{"compound": "AlN", "space_group": "F-43m", "system": "Si on Al's site, in the growth that favours it most", "method": "r²SCAN with HSE06 band edges", "formation energy (EF = Eg/2) [eV]": -0.98}